First-principles data

La3AuSnS7 (P63), holes by r²SCAN+SOC -> Seebeck coefficient α for a doping density of 1e+18/cm³ at 300 K 540 μV K⁻¹, Seebeck coefficient α for a doping density of 1e+19/cm³ at 300 K 344 μV K⁻¹, Seebeck coefficient α for a doping density of 1e+20/cm³ at 300 K 170 μV K⁻¹, Seebeck coefficient α for a doping density of 1e+21/cm³ at 300 K 67 μV K⁻¹
AgZn3InS5 (P1), holes by r²SCAN+SOC -> Seebeck coefficient α for a doping density of 1e+18/cm³ at 300 K 546 μV K⁻¹, Seebeck coefficient α for a doping density of 1e+19/cm³ at 300 K 351 μV K⁻¹, Seebeck coefficient α for a doping density of 1e+20/cm³ at 300 K 177 μV K⁻¹, Seebeck coefficient α for a doping density of 1e+21/cm³ at 300 K 68 μV K⁻¹
HgP2 (Pna21, orthorhombic), p-type carriers by HSE06+SOC -> Seebeck coefficient α for a doping density of 1e+18/cm³ at 300 K 522 μV K⁻¹, Seebeck coefficient α for a doping density of 1e+19/cm³ at 300 K 328 μV K⁻¹, Seebeck coefficient α for a doping density of 1e+20/cm³ at 300 K 160 μV K⁻¹, Seebeck coefficient α for a doping density of 1e+21/cm³ at 300 K 67 μV K⁻¹
ε-Ag2V4O11, conduction-band electrons by HSE06+SOC -> Seebeck coefficient α for a doping density of 1e+18/cm³ at 300 K -633 μV K⁻¹, Seebeck coefficient α for a doping density of 1e+19/cm³ at 300 K -435 μV K⁻¹, Seebeck coefficient α for a doping density of 1e+20/cm³ at 300 K -238 μV K⁻¹, Seebeck coefficient α for a doping density of 1e+21/cm³ at 300 K -61 μV K⁻¹
LaBiF6 (Amm2, orthorhombic), p-type carriers by r²SCAN+SOC -> Seebeck coefficient α for a doping density of 1e+18/cm³ at 300 K 713 μV K⁻¹, Seebeck coefficient α for a doping density of 1e+19/cm³ at 300 K 515 μV K⁻¹, Seebeck coefficient α for a doping density of 1e+20/cm³ at 300 K 320 μV K⁻¹, Seebeck coefficient α for a doping density of 1e+21/cm³ at 300 K 137 μV K⁻¹
AlSiP3 (Pnma, orthorhombic), p-type carriers by r²SCAN+SOC (remark: The undoped crystal's own electrons and holes change the coefficient by 10 μV/K or more up to 10¹⁸ per cm³ at 600 K and up to 10¹⁹ at 900 K, and the second set's often at heavier doping and lower temperature too. Those values hang on the gap, and on giving electrons and holes the same relaxation time. r2SCAN usually makes a gap too narrow. HSE06 gives these bands a gap of 0.87 eV) -> Seebeck coefficient α for a doping density of 1e+18/cm³ at 300 K 509 μV K⁻¹, Seebeck coefficient α for a doping density of 1e+19/cm³ at 300 K 314 μV K⁻¹, Seebeck coefficient α for a doping density of 1e+20/cm³ at 300 K 136 μV K⁻¹, Seebeck coefficient α for a doping density of 1e+21/cm³ at 300 K 18 μV K⁻¹
ordered Mg0.5Zn0.5SiP2 (I-4, tetragonal), p-type carriers by r²SCAN+SOC -> Seebeck coefficient α for a doping density of 1e+18/cm³ at 300 K 475 μV K⁻¹, Seebeck coefficient α for a doping density of 1e+19/cm³ at 300 K 295 μV K⁻¹, Seebeck coefficient α for a doping density of 1e+20/cm³ at 300 K 166 μV K⁻¹, Seebeck coefficient α for a doping density of 1e+21/cm³ at 300 K 75 μV K⁻¹
hexagonal ZnIn2S4 (P-3m1), holes by HSE06+SOC -> Seebeck coefficient α for a doping density of 1e+18/cm³ at 300 K 674 μV K⁻¹, Seebeck coefficient α for a doping density of 1e+19/cm³ at 300 K 475 μV K⁻¹, Seebeck coefficient α for a doping density of 1e+20/cm³ at 300 K 276 μV K⁻¹, Seebeck coefficient α for a doping density of 1e+21/cm³ at 300 K 75 μV K⁻¹
SrSn2As2 (R-3m, rhombohedral), conduction-band electrons by HSE06+SOC -> Seebeck coefficient α for a doping density of 1e+18/cm³ at 300 K -156 μV K⁻¹, Seebeck coefficient α for a doping density of 1e+19/cm³ at 300 K -261 μV K⁻¹, Seebeck coefficient α for a doping density of 1e+20/cm³ at 300 K -144 μV K⁻¹, Seebeck coefficient α for a doping density of 1e+21/cm³ at 300 K -32 μV K⁻¹
SrTiO3 (P4mm, tetragonal), p-type carriers by r²SCAN+SOC -> Seebeck coefficient α for a doping density of 1e+18/cm³ at 300 K 672 μV K⁻¹, Seebeck coefficient α for a doping density of 1e+19/cm³ at 300 K 475 μV K⁻¹, Seebeck coefficient α for a doping density of 1e+20/cm³ at 300 K 289 μV K⁻¹, Seebeck coefficient α for a doping density of 1e+21/cm³ at 300 K 140 μV K⁻¹
CsBiO2 (C2/c, monoclinic), conduction-band electrons by HSE06+SOC -> Seebeck coefficient α for a doping density of 1e+18/cm³ at 300 K -573 μV K⁻¹, Seebeck coefficient α for a doping density of 1e+19/cm³ at 300 K -376 μV K⁻¹, Seebeck coefficient α for a doping density of 1e+20/cm³ at 300 K -191 μV K⁻¹, Seebeck coefficient α for a doping density of 1e+21/cm³ at 300 K -58 μV K⁻¹
Sr3SeS2 (P-3m1, trigonal), p-type carriers by HSE06+SOC -> Seebeck coefficient α for a doping density of 1e+18/cm³ at 300 K 470 μV K⁻¹, Seebeck coefficient α for a doping density of 1e+19/cm³ at 300 K 280 μV K⁻¹, Seebeck coefficient α for a doping density of 1e+20/cm³ at 300 K 132 μV K⁻¹, Seebeck coefficient α for a doping density of 1e+21/cm³ at 300 K 41 μV K⁻¹
K2AgAs (Cmcm, orthorhombic), p-type carriers by r²SCAN+SOC -> Seebeck coefficient α for a doping density of 1e+18/cm³ at 300 K 665 μV K⁻¹, Seebeck coefficient α for a doping density of 1e+19/cm³ at 300 K 468 μV K⁻¹, Seebeck coefficient α for a doping density of 1e+20/cm³ at 300 K 282 μV K⁻¹, Seebeck coefficient α for a doping density of 1e+21/cm³ at 300 K 130 μV K⁻¹
ordered Hf0.5Ti0.5O2 (P2/c, monoclinic), p-type carriers by r²SCAN+SOC -> Seebeck coefficient α for a doping density of 1e+18/cm³ at 300 K 665 μV K⁻¹, Seebeck coefficient α for a doping density of 1e+19/cm³ at 300 K 468 μV K⁻¹, Seebeck coefficient α for a doping density of 1e+20/cm³ at 300 K 276 μV K⁻¹, Seebeck coefficient α for a doping density of 1e+21/cm³ at 300 K 118 μV K⁻¹
Cu2HgSnTeS3 (Cm), electrons by r²SCAN+SOC (remark: The undoped crystal's own electrons and holes change the coefficient by 10 μV/K or more up to 10¹⁸ per cm³ at 300 K, up to 10¹⁹ at 600 K and up to 10²⁰ at 900 K, and the second set's often at heavier doping and lower temperature too. Those values hang on the gap, and on giving electrons and holes the same relaxation time. r2SCAN usually makes a gap too narrow. HSE06 gives these bands a gap of 0.51 eV) -> Seebeck coefficient α for a doping density of 1e+18/cm³ at 300 K -70 μV K⁻¹, Seebeck coefficient α for a doping density of 1e+19/cm³ at 300 K -83 μV K⁻¹, Seebeck coefficient α for a doping density of 1e+20/cm³ at 300 K -45 μV K⁻¹
CaSO4 (P6222), electrons by HSE06+SOC -> Seebeck coefficient α for a doping density of 1e+18/cm³ at 300 K -434 μV K⁻¹, Seebeck coefficient α for a doping density of 1e+19/cm³ at 300 K -241 μV K⁻¹, Seebeck coefficient α for a doping density of 1e+20/cm³ at 300 K -85 μV K⁻¹
Cd2Ta2O7 (Fd-3m, cubic), p-type carriers by HSE06+SOC -> Seebeck coefficient α for a doping density of 1e+18/cm³ at 300 K 773 μV K⁻¹, Seebeck coefficient α for a doping density of 1e+19/cm³ at 300 K 574 μV K⁻¹, Seebeck coefficient α for a doping density of 1e+20/cm³ at 300 K 376 μV K⁻¹, Seebeck coefficient α for a doping density of 1e+21/cm³ at 300 K 175 μV K⁻¹
Y3Ag3TeS8 (R-3m, rhombohedral), conduction-band electrons by r²SCAN+SOC -> Seebeck coefficient α for a doping density of 1e+18/cm³ at 300 K -521 μV K⁻¹, Seebeck coefficient α for a doping density of 1e+19/cm³ at 300 K -324 μV K⁻¹, Seebeck coefficient α for a doping density of 1e+20/cm³ at 300 K -145 μV K⁻¹, Seebeck coefficient α for a doping density of 1e+21/cm³ at 300 K -35 μV K⁻¹
Ba4Nb2O9 (P-3m1, trigonal), p-type carriers by HSE06+SOC -> Seebeck coefficient α for a doping density of 1e+18/cm³ at 300 K 700 μV K⁻¹, Seebeck coefficient α for a doping density of 1e+19/cm³ at 300 K 502 μV K⁻¹, Seebeck coefficient α for a doping density of 1e+20/cm³ at 300 K 311 μV K⁻¹, Seebeck coefficient α for a doping density of 1e+21/cm³ at 300 K 157 μV K⁻¹
YCuZnAs2 (P3m1, trigonal), p-type carriers by r²SCAN+SOC (remark: The undoped crystal's own electrons and holes change the coefficient by 10 μV/K or more up to 10¹⁸ per cm³ at 300 K, up to 10¹⁹ at 600 K and up to 10²⁰ at 900 K, and the second set's often at heavier doping and lower temperature too. Those values hang on the gap, and on giving electrons and holes the same relaxation time. r2SCAN usually makes a gap too narrow. HSE06 gives these bands a gap of 0.37 eV) -> Seebeck coefficient α for a doping density of 1e+18/cm³ at 300 K 183 μV K⁻¹, Seebeck coefficient α for a doping density of 1e+19/cm³ at 300 K 152 μV K⁻¹, Seebeck coefficient α for a doping density of 1e+20/cm³ at 300 K 68 μV K⁻¹
Na2CS3 (C2/c), holes by HSE06+SOC -> Seebeck coefficient α for a doping density of 1e+18/cm³ at 300 K 656 μV K⁻¹, Seebeck coefficient α for a doping density of 1e+19/cm³ at 300 K 458 μV K⁻¹, Seebeck coefficient α for a doping density of 1e+20/cm³ at 300 K 260 μV K⁻¹, Seebeck coefficient α for a doping density of 1e+21/cm³ at 300 K 72 μV K⁻¹
CuZn2GaTe4 (I-42m, tetragonal), p-type carriers by HSE06+SOC -> Seebeck coefficient α for a doping density of 1e+18/cm³ at 300 K 438 μV K⁻¹, Seebeck coefficient α for a doping density of 1e+19/cm³ at 300 K 247 μV K⁻¹, Seebeck coefficient α for a doping density of 1e+20/cm³ at 300 K 92 μV K⁻¹, Seebeck coefficient α for a doping density of 1e+21/cm³ at 300 K 28 μV K⁻¹
luzonite Ga0.75Al0.25As (P-43m, cubic), conduction-band electrons by r²SCAN+SOC -> Seebeck coefficient α for a doping density of 1e+18/cm³ at 300 K -218 μV K⁻¹, Seebeck coefficient α for a doping density of 1e+19/cm³ at 300 K -138 μV K⁻¹, Seebeck coefficient α for a doping density of 1e+20/cm³ at 300 K -64 μV K⁻¹
BeSe (P42/mnm, tetragonal), p-type carriers by HSE06+SOC -> Seebeck coefficient α for a doping density of 1e+18/cm³ at 300 K 476 μV K⁻¹, Seebeck coefficient α for a doping density of 1e+19/cm³ at 300 K 285 μV K⁻¹, Seebeck coefficient α for a doping density of 1e+20/cm³ at 300 K 131 μV K⁻¹, Seebeck coefficient α for a doping density of 1e+21/cm³ at 300 K 41 μV K⁻¹
ZnV2O6 (P-1), holes by HSE06+SOC -> Seebeck coefficient α for a doping density of 1e+18/cm³ at 300 K 660 μV K⁻¹, Seebeck coefficient α for a doping density of 1e+19/cm³ at 300 K 463 μV K⁻¹, Seebeck coefficient α for a doping density of 1e+20/cm³ at 300 K 272 μV K⁻¹, Seebeck coefficient α for a doping density of 1e+21/cm³ at 300 K 118 μV K⁻¹
Sb2Te2S (R-3m, rhombohedral), p-type carriers by HSE06+SOC -> Seebeck coefficient α for a doping density of 1e+18/cm³ at 300 K 185 μV K⁻¹, Seebeck coefficient α for a doping density of 1e+19/cm³ at 300 K 88 μV K⁻¹, Seebeck coefficient α for a doping density of 1e+20/cm³ at 300 K 91 μV K⁻¹
ordered Mg0.75Zn0.25O (R-3m, rhombohedral), p-type carriers by r²SCAN+SOC -> Seebeck coefficient α for a doping density of 1e+18/cm³ at 300 K 700 μV K⁻¹, Seebeck coefficient α for a doping density of 1e+19/cm³ at 300 K 502 μV K⁻¹, Seebeck coefficient α for a doping density of 1e+20/cm³ at 300 K 305 μV K⁻¹, Seebeck coefficient α for a doping density of 1e+21/cm³ at 300 K 118 μV K⁻¹
ordered Ba0.75Ca0.25O (Amm2, orthorhombic), p-type carriers by HSE06+SOC -> Seebeck coefficient α for a doping density of 1e+18/cm³ at 300 K 625 μV K⁻¹, Seebeck coefficient α for a doping density of 1e+19/cm³ at 300 K 429 μV K⁻¹, Seebeck coefficient α for a doping density of 1e+20/cm³ at 300 K 247 μV K⁻¹, Seebeck coefficient α for a doping density of 1e+21/cm³ at 300 K 105 μV K⁻¹
cubic CaTiO3, p-type carriers by HSE06+SOC -> Seebeck coefficient α for a doping density of 1e+18/cm³ at 300 K 704 μV K⁻¹, Seebeck coefficient α for a doping density of 1e+19/cm³ at 300 K 506 μV K⁻¹, Seebeck coefficient α for a doping density of 1e+20/cm³ at 300 K 311 μV K⁻¹, Seebeck coefficient α for a doping density of 1e+21/cm³ at 300 K 139 μV K⁻¹
CsGaS2-mC16 (C2/c, monoclinic), conduction-band electrons by r²SCAN+SOC -> Seebeck coefficient α for a doping density of 1e+18/cm³ at 300 K -616 μV K⁻¹, Seebeck coefficient α for a doping density of 1e+19/cm³ at 300 K -419 μV K⁻¹, Seebeck coefficient α for a doping density of 1e+20/cm³ at 300 K -228 μV K⁻¹, Seebeck coefficient α for a doping density of 1e+21/cm³ at 300 K -70 μV K⁻¹
β-ZnP2 (P21/c), holes by HSE06+SOC -> Seebeck coefficient α for a doping density of 1e+18/cm³ at 300 K 503 μV K⁻¹, Seebeck coefficient α for a doping density of 1e+19/cm³ at 300 K 307 μV K⁻¹, Seebeck coefficient α for a doping density of 1e+20/cm³ at 300 K 126 μV K⁻¹, Seebeck coefficient α for a doping density of 1e+21/cm³ at 300 K 34 μV K⁻¹
OsSi2 (C2/m, monoclinic), conduction-band electrons by r²SCAN+SOC (remark: The undoped crystal's own electrons and holes change the coefficient by 10 μV/K or more up to 10²⁰ per cm³ at 300 K, up to 10²⁰ at 600 K and up to 10²¹ at 900 K, and the second set's often at heavier doping and lower temperature too. Those values, of which some even have their sign reversed, hang on the overlap, and on giving electrons and holes the same relaxation time. HSE06 gives these bands a gap of 0.24 eV) -> Seebeck coefficient α for a doping density of 1e+18/cm³ at 300 K 42 μV K⁻¹, Seebeck coefficient α for a doping density of 1e+19/cm³ at 300 K 40 μV K⁻¹, Seebeck coefficient α for a doping density of 1e+20/cm³ at 300 K 24 μV K⁻¹, Seebeck coefficient α for a doping density of 1e+21/cm³ at 300 K -35 μV K⁻¹